DFT results

With r2SCAN, we obtain for the CsCl-type NiAl Σ75 (3 -4 0)/(2 -11 10) asymmetric grain boundary (θ = 52.2°) with S solute atoms (lowest-energy solute arrangement identified, 3.25 per nm²) (remark: not checked against measurements; the solute changed the boundary's structure) a mean segregation energy E_seg per solute atom referenced to the lowest-energy site in bulk NiAl (negative = favorable) of -4.69 eV.